DFT results

Q: What does HSE06 hybrid DFT give for MgNbIrZn (space group F-43m)?
A: The formation energy is -0.42 eV atom⁻¹.

Task: estimate the r2SCAN meta-GGA result for Ni2C (space group P-62m).
Answer: N(E) within ~0.2 eV of EF 0.358 states/eV per atom

Q: What does vdW-DF3-opt2 give for Ta2Ga (space group #194) (remark: without LO-TO splitting)?
A: The highest phonon wavenumber at q = 0 (without LO–TO splitting) is 230 1/cm.

Q: What does HSEsol give for Ti4Bi2Sb5As (space group #38) (+2.4% equibiaxial strain in (010))?
A: The volume per atom is 21.4 Å^3/atom.

Task: estimate the HSE06+D3(BJ) result for SeO2 (selenium dioxide) (space group #41).
Answer: lowest optical phonon frequency at Γ (imaginary shown as negative) -30.79 1/cm

Q: What does DFT (PBEsol) give for Mg2CuAlSe4 (space group #121)?
A: The C13 is 49.79 GPa, the C33 is 78.03 GPa, the C44 is 24.91 GPa, the isotropic Poisson ratio (VRH) is 0.348, the longitudinal wave velocity of the polycrystalline aggregate is 4.590 km/s and the speed of sound (shear waves, polycrystal) is 2.214 km/s.

Task: estimate the r2SCAN+SOC result for W3Rh5 (space group #38).
Answer: volume per atom 14.4 Å^3/atom

Q: What does r2SCAN meta-GGA give for MgCdTeS (space group #6) (+1.8% shear deformation between [001] and [010])?
A: The theoretical Eg is 1.53 eV.